Simulation summary

- a-InGaZnO4, Ga atom (bonded to 4 O; 2.48 Å from the defect) at an O vacancy holding two H (charge +2; as one H on metal and a hydroxyl; the missing O was bonded to 1 In, 1 Ga and 1 Zn; nearest metals Zn at 1.9 Å, Ga at 2.0 Å, In at 2.5 Å, Ga at 2.7 Å and Ga at 3.1 Å): r2SCAN meta-GGA (remark: such values missed their lab check; a learned potential made the glass) ⁷¹Ga quadrupolar coupling constant C_Q 27.8 MHz, ηQ 0.16